DFT results

Si(100) slab with F surface coverage of 5.1 atoms per square nanometre, built from the bare p(2×2) surface with buckled dimers, reaction 1/2 F2(g) → F(surface), 1.18 nm² surface cell
functional: RPBE//r2SCAN+rVV10
remark: r2SCAN+rVV10 missed its lab check on metals
mean reaction energy (from zero up to this coverage): -4.38 eV
mean reaction energy (from 3.4 per nm² up to this coverage): -4.38 eV

initially bare bixbyite In2O3(111), after replacing 0.6 O per nm² by 2 F each, reaction O(surface) + F2(g) → 2 F(surface) + 1/2 O2(g), 1.78 nm² cell
functional: rev-vdW-DF2//r2SCAN+rVV10
remark: not checked against measurements
mean reaction energy (from zero up to this coverage): -4.99 eV

initially bare Cu(110), after adsorbing 5.6 H per nm², reaction H(g) → H(surface), 0.72 nm² cell
functional: r2SCAN+rVV10
remark: this method missed its lab check
mean reaction energy (from zero up to this coverage): -2.64 eV

HBr-treated Al2O3(0001) (alpha phase, bare before treatment, 2.9 molecules adsorbed per nm²), reaction HBr(g) → HBr(surface, split or whole), 1.37 nm² surface cell
functional: RPBE//r2SCAN+rVV10
remark: not checked against measurements
mean reaction energy (from zero up to this coverage): -1.71 eV
mean reaction energy (from 0.7 per nm² up to this coverage): -1.68 eV